| formula | space group | case | functional | remark | result |
|---|---|---|---|---|---|
| Rh2PtCoAl4 | R-3m | - | DFT-PBEsol | - | density of states within about 0.2 eV of the Fermi energy 0.502 states/eV per atom; spin polarization near E_F 19.66 %; Voigt–Reuss–Hill shear modulus 56.91 GPa; isotropic Young's modulus in the Voigt–Reuss–Hill (VRH) scheme 156.0 GPa; elastic tensor component C11 323.7 GPa; elastic tensor component C12 152.6 GPa |
| FeMn₂Si | F4̄3m | - | HSE03 | not the ground state; doubtful | lowest optical-branch frequency at the BZ center (negative for an imaginary mode) 161.2 cm⁻¹ |
| barium orthosilicate | I4/mmm | - | PBEsol+D3 | - | theoretical E_g^dir 3.324 eV |
| Ti₂HfC₃ | P3̄m1 | at 5 GPa | optPBE-vdW | - | volume per atom 12.9 A^3/atom |
| Pt₃SSe₂Te₃ | P3m1 | uniaxial strain ∥ [11̄00]: +2% | r2SCAN+D3(BJ) | - | volume per atom 22.3 A^3/atom |
| aluminum niobate | P2/c | - | DFT-PBEsol | - | theoretical band gap E_g 3.22 eV |
| BAlN₂ | R3m | - | DFT-PBEsol | - | bulk modulus 256 GPa |
| TiTlAu₃S₄ | P4̄3m | - | vdW-DF3-opt2 | - | maximum zone-centre phonon frequency ω_max of the modelled cell 383.6 cm⁻¹ |
| In₂Rh₃Sc₂ | R3̄m | - | DFT-PBEsol | - | lowest optical-branch frequency at the BZ center (negative for an imaginary mode) 87.17 cm⁻¹; ρ_ph(300 K) in the ab plane 13.95 μΩ cm; phonon-limited electrical resistivity ρ_c at 300 K 12.51 μΩ cm; electron-phonon coupling constant λ 0.202; electron mean free path at 300 K 12.34 nm |
| B19 PdTi | Pmma | (100)-plane biaxial strain: +1.2% | hybrid DFT (HSE06) | - | theoretical band gap E_g 0.00 eV |
| Sc3FeO | Pm-3m | - | DFT-PBEsol | - | lowest optical-branch frequency at the BZ center (negative for an imaginary mode) 111.8 cm⁻¹ |
| Na₂K₃RbAs₂ | P3m1 | uniaxial strain ∥ [112̄0]: -1% | vdW-DF-cx | - | E(ε) − E(0) 0.303 meV/atom; applied uniaxial stress (σ > 0 for tension) -0.292 GPa |
| GdBa₂SbO₆ double perovskite | - | - | hybrid DFT (HSE06) | - | net magnetization 0.70 μB/atom |
| Cd₅MgS₄Te₂ | P1 | - | DFT-PBEsol | - | volume per atom 27.2 A^3/atom |
| ordered ZnS₀.₈Te₀.₂ | P3m1 | uniaxial strain ∥ [11̄00]: -3% | DFT-PBEsol | - | lowest optical-branch frequency at the BZ center (negative for an imaginary mode) 21.57 cm⁻¹ |
| TaNbN | P31m | - | DFT (r2SCAN) | - | volume per atom 13.4 A^3/atom |